Simulation summary

Task: estimate the r²SCAN+rVV10 result for a surface Ta atom (bonded to 10 Ta, and to Cl of the adsorbate; level with the adsorbate-free surface's top heavy atom; one of 5 alike) beside the adsorbed product of the step WCl5 → WCl4* + Cl* on bare Ta(110) (coverage 0.81 per nm²) (remark: the product may have lower forms).
Answer: minimum bond distance r_min(Ta–Ta) 2.76 Å, longest Ta-Ta bond distance 3.28 Å and length of the Ta-Cl bond to the adsorbed species 2.61 Å